Calculated properties

| Formula | Symmetry | Case | Theory | Remark | Result |
|---|---|---|---|---|---|
| tetragonal SrTiO3 | - | Mn dopant on a Ti site, M_tot = 3 μ_B at q = 0, M_tot = 4 μ_B at q = -1 | r²SCAN | depends on the cell's size; may include a distortion of the host itself; such values missed their lab check | relaxation energy (charge 0, from the geometry of charge -1) 1.13 eV; Huang Rhys factor (charge 0, from the geometry of charge -1) 37; effective phonon energy (charge 0, along the 0/-1 configuration coordinate) 24 meV; effective phonon energy (charge -1, along the 0/-1 configuration coordinate) 26 meV; emission width at 0 K (hole capture at charge -1) 0.51 eV |
| 4H-SiC | - | Si–O defect pair (Si_C–O_i), C_h site, net magnetic moment 0 μB at q = +2 and 1 μB at q = +1, not the lowest-energy form but a metastable one at q = +1 | DD-r2SCAN | one charge is never the lowest (negative U); such values missed their lab check | relaxation energy (charge +2, from the geometry of charge +1) 1.30 eV; Huang Rhys factor (charge +2, from the geometry of charge +1) 31; effective phonon energy (charge +2, along the +2/+1 configuration coordinate) 41 meV; relaxation energy (charge +1, from the geometry of charge +2) 0.93 eV; Huang Rhys factor (charge +1, from the geometry of charge +2) 26; effective phonon energy (charge +1, along the +2/+1 configuration coordinate) 33 meV |
| ZB GaAs | - | As–vacancy defect pair (As_Ga–V_Ga), M_tot = 2 μ_B at q = +1, M_tot = 1 μ_B at q = 0 | DD-r2SCAN | the same atoms are lower as another defect; the spin is unsure; from an extrapolated curve; such values missed their lab check | relaxation energy (charge +1, from the geometry of charge 0) 0.11 eV; Huang Rhys factor (charge +1, from the geometry of charge 0) 9.9 |
| wurtzite GaN | - | Sc–F defect pair (Sc_Ga–F_i), M_tot = 0 μ_B at q = +1, M_tot = 1 μ_B at q = 0 | HISS | the same atoms are lower as another defect; a lower electronic state was found; one charge is never the lowest (negative U); from an extrapolated curve; such values missed their lab check | relaxation energy (charge 0, from the geometry of charge +1) 4.33 eV |
| C-type Y2O3 | - | Ti dopant on an Y site, on Y bonded to 6 O at 2.28 Å on average, magnetization 1 μB per cell at charge 0 and 2 μB per cell at charge -1 | DD-r2SCAN | such values missed their lab check | relaxation energy (charge 0, from the geometry of charge -1) 1.38 eV; Huang Rhys factor (charge 0, from the geometry of charge -1) 23; effective phonon energy (charge 0, along the 0/-1 configuration coordinate) 57 meV; relaxation energy (charge -1, from the geometry of charge 0) 1.27 eV; Huang Rhys factor (charge -1, from the geometry of charge 0) 24; effective phonon energy (charge -1, along the 0/-1 configuration coordinate) 49 meV |
| cuprite Cu2O | - | Cl dopant on an O site, M_tot = 0 μ_B at q = +1, M_tot = 1 μ_B at q = 0 | DD-r2SCAN | it has rearranged away from the named sites; one charge is never the lowest (negative U); such values missed their lab check | relaxation energy (charge +1, from the geometry of charge 0) 0.86 eV |
| β-Si3N4 | P63/m, No. 176 | Hf–Mg defect pair (Hf_Si–Mg_Si), M_tot = 0 μ_B at q = 0, M_tot = 1 μ_B at q = -1 | DD-r2SCAN | from an extrapolated curve; such values missed their lab check | relaxation energy (charge 0, from the geometry of charge -1) 1.59 eV |
| α-quartz GeO2 | P3121 | vacancy of O, net spin 0 μB at charge +2 and 1 μB at charge +1 | DD-r2SCAN | one charge is never the lowest (negative U); an unsure charge correction; from an extrapolated curve; such values missed their lab check | relaxation energy (charge +1, from the geometry of charge +2) 4.55 eV |
| monoclinic HfO2 | - | oxygen divacancy (V_O–V_O), 4-fold Hf-coordinated O site (mean distance 2.20 Å) and 4-fold Hf-coordinated O site (mean distance 2.20 Å), total magnetic moment 0 μB for q = 0 and 1 μB for q = -1, metastable configuration for q = 0 | HISS | such values missed their lab check | relaxation energy (charge 0, from the geometry of charge -1) 0.76 eV; Huang Rhys factor (charge 0, from the geometry of charge -1) 22; effective phonon energy (charge 0, along the 0/-1 configuration coordinate) 25 meV; relaxation energy (charge -1, from the geometry of charge 0) 0.73 eV; Huang Rhys factor (charge -1, from the geometry of charge 0) 21; effective phonon energy (charge -1, along the 0/-1 configuration coordinate) 25 meV |
| rutile SnO2 | P42/mnm | Re on Sn's site, net spin 0 μB at charge +3 and 1 μB at charge +2 | DD-r2SCAN | such values missed their lab check | relaxation energy (charge +3, from the geometry of charge +2) 0.95 eV; Huang Rhys factor (charge +3, from the geometry of charge +2) 24; effective phonon energy (charge +3, along the +3/+2 configuration coordinate) 33 meV; relaxation energy (charge +2, from the geometry of charge +3) 0.99 eV; Huang Rhys factor (charge +2, from the geometry of charge +3) 25; effective phonon energy (charge +2, along the +3/+2 configuration coordinate) 34 meV |
| HfZrO4 | Pc, No. 7 | Sb dopant on a Hf site, M_tot = 1 μ_B at q = 0, M_tot = 0 μ_B at q = -1 | DD-r2SCAN | one charge is never the lowest (negative U); such values missed their lab check | relaxation energy (charge 0, from the geometry of charge -1) 1.20 eV; Huang Rhys factor (charge 0, from the geometry of charge -1) 26; effective phonon energy (charge 0, along the 0/-1 configuration coordinate) 41 meV; relaxation energy (charge -1, from the geometry of charge 0) 1.26 eV; Huang Rhys factor (charge -1, from the geometry of charge 0) 29; effective phonon energy (charge -1, along the 0/-1 configuration coordinate) 38 meV |
| corundum (Al2O3) | - | Al self-interstitial, M_tot = 0 μ_B at q = +3, M_tot = 1 μ_B at q = +2 | HISS | one charge is never the lowest (negative U); from an extrapolated curve; such values missed their lab check | relaxation energy (charge +2, from the geometry of charge +3) 3.34 eV; Huang Rhys factor (charge +2, from the geometry of charge +3) 54 |
| alpha-quartz SiO2 | P3221, No. 154 | Ge–Na defect pair (Ge_Si–Na_i), spin state with total moment 0 μB for defect charge +1 and 1 μB for defect charge 0, metastable form of the defect at charge 0 | r²SCAN | one charge is never the lowest (negative U); such values missed their lab check | relaxation energy (charge +1, from the geometry of charge 0) 2.44 eV; Huang Rhys factor (charge +1, from the geometry of charge 0) 82; effective phonon energy (charge +1, along the +1/0 configuration coordinate) 27 meV; effective phonon energy (charge 0, along the +1/0 configuration coordinate) 29 meV; emission width at 0 K (hole capture at charge 0) 0.70 eV |
| hexagonal La2O3 | P-3m1, No. 164 | Cr dopant on a La site, M_tot = 1 μ_B at q = +2, M_tot = 2 μ_B at q = +1 | DD-r2SCAN | such values missed their lab check | relaxation energy (charge +2, from the geometry of charge +1) 1.25 eV; Huang Rhys factor (charge +2, from the geometry of charge +1) 33; effective phonon energy (charge +2, along the +2/+1 configuration coordinate) 34 meV; relaxation energy (charge +1, from the geometry of charge +2) 1.31 eV; Huang Rhys factor (charge +1, from the geometry of charge +2) 35; effective phonon energy (charge +1, along the +2/+1 configuration coordinate) 34 meV |
| MgO | Fm-3m | Re on Mg's site, net spin 1 μB at charge +4 and 2 μB at charge +3 | HISS | an unsure charge correction; such values missed their lab check | relaxation energy (charge +4, from the geometry of charge +3) 1.20 eV; Huang Rhys factor (charge +4, from the geometry of charge +3) 15; effective phonon energy (charge +4, along the +4/+3 configuration coordinate) 79 meV; relaxation energy (charge +3, from the geometry of charge +4) 1.24 eV; Huang Rhys factor (charge +3, from the geometry of charge +4) 16; effective phonon energy (charge +3, along the +4/+3 configuration coordinate) 76 meV |
| zinc-blende InP | - | Os dopant on an In site, M_tot = 0 μ_B at q = +1, M_tot = 1 μ_B at q = 0 | DD-r2SCAN | such values missed their lab check | relaxation energy (charge +1, from the geometry of charge 0) 0.17 eV; Huang Rhys factor (charge +1, from the geometry of charge 0) 10; effective phonon energy (charge +1, along the +1/0 configuration coordinate) 15 meV; relaxation energy (charge 0, from the geometry of charge +1) 0.17 eV; Huang Rhys factor (charge 0, from the geometry of charge +1) 10; effective phonon energy (charge 0, along the +1/0 configuration coordinate) 15 meV |
| AlSb | F-43m | Ni on Al's site | HSE06 | may be too deep; unreliable, as a larger cell changes the relaxation energy greatly; this method missed its lab check on levels | relaxation energy (hole capture at charge -2) 0.13 eV |
| c-Si | - | Au–B defect pair (Au_Si–B_Si), M_tot = 1 μ_B at q = +1, M_tot = 2 μ_B at q = 0 | DD-r2SCAN | the spin is unsure; such values missed their lab check | relaxation energy (charge +1, from the geometry of charge 0) 0.08 eV; Huang Rhys factor (charge +1, from the geometry of charge 0) 3.8; effective phonon energy (charge +1, along the +1/0 configuration coordinate) 20 meV; relaxation energy (charge 0, from the geometry of charge +1) 0.08 eV; Huang Rhys factor (charge 0, from the geometry of charge +1) 3.9; effective phonon energy (charge 0, along the +1/0 configuration coordinate) 21 meV |
| bixbyite In2O3 | - | Tc dopant on an In site, on In bonded to 6 O at 2.18 Å on average, magnetization 2 μB per cell at charge +2 and 3 μB per cell at charge +1, not the lowest-energy form at charge +2 | HSE06 | such values missed their lab check | relaxation energy (charge +2, from the geometry of charge +1) 0.84 eV; Huang Rhys factor (charge +2, from the geometry of charge +1) 17; effective phonon energy (charge +2, along the +2/+1 configuration coordinate) 45 meV; relaxation energy (charge +1, from the geometry of charge +2) 0.94 eV; Huang Rhys factor (charge +1, from the geometry of charge +2) 19; effective phonon energy (charge +1, along the +2/+1 configuration coordinate) 45 meV |
| β-Ga2O3 | C2/m | Rh on Ga's site, on the Ga site with 6 O neighbours at a mean 2.00 Å, net spin 1 μB at charge +1 and 0 μB at charge 0 | HSE06 | such values missed their lab check | relaxation energy (charge +1, from the geometry of charge 0) 0.75 eV; Huang Rhys factor (charge +1, from the geometry of charge 0) 12; effective phonon energy (charge +1, along the +1/0 configuration coordinate) 53 meV; relaxation energy (charge 0, from the geometry of charge +1) 0.77 eV; Huang Rhys factor (charge 0, from the geometry of charge +1) 13; effective phonon energy (charge 0, along the +1/0 configuration coordinate) 53 meV |
| diamond-cubic Ge | - | vacancy–O defect pair (V_Ge–O_i), M_tot = 1 μ_B at q = -1, M_tot = 0 μ_B at q = -2 | DD-r2SCAN | such values missed their lab check | relaxation energy (charge -1, from the geometry of charge -2) 0.12 eV; Huang Rhys factor (charge -1, from the geometry of charge -2) 9.6; effective phonon energy (charge -1, along the -1/-2 configuration coordinate) 13 meV; relaxation energy (charge -2, from the geometry of charge -1) 0.12 eV; Huang Rhys factor (charge -2, from the geometry of charge -1) 9.6; effective phonon energy (charge -2, along the -1/-2 configuration coordinate) 12 meV |
| InGaZnO4 | P2/m | Al on Zn's site next to interstitial O, with its cations ordered, net spin 0 μB at charge +1 and 1 μB at charge 0, in a metastable form at charge +1 | HISS | a lower electronic state was found; one charge is never the lowest (negative U); from an extrapolated curve; such values missed their lab check | relaxation energy (charge 0, from the geometry of charge +1) 4.16 eV; Huang Rhys factor (charge 0, from the geometry of charge +1) 110 |
| HfSiO4 | I41/amd, No. 141 | Mn dopant on a Hf site, M_tot = 3 μ_B at q = 0, M_tot = 4 μ_B at q = -1 | DD-r2SCAN | such values missed their lab check | relaxation energy (charge 0, from the geometry of charge -1) 1.19 eV; Huang Rhys factor (charge 0, from the geometry of charge -1) 24; effective phonon energy (charge 0, along the 0/-1 configuration coordinate) 42 meV; relaxation energy (charge -1, from the geometry of charge 0) 1.45 eV; Huang Rhys factor (charge -1, from the geometry of charge 0) 39; effective phonon energy (charge -1, along the 0/-1 configuration coordinate) 32 meV |
| diamond (C) | - | substitutional Ti atom, M_tot = 1 μ_B at q = +1, M_tot = 0 μ_B at q = 0 | HSE06 | such values missed their lab check | relaxation energy (charge +1, from the geometry of charge 0) 0.23 eV; Huang Rhys factor (charge +1, from the geometry of charge 0) 3.5; effective phonon energy (charge +1, along the +1/0 configuration coordinate) 66 meV; relaxation energy (charge 0, from the geometry of charge +1) 0.27 eV; Huang Rhys factor (charge 0, from the geometry of charge +1) 3.7; effective phonon energy (charge 0, along the +1/0 configuration coordinate) 72 meV |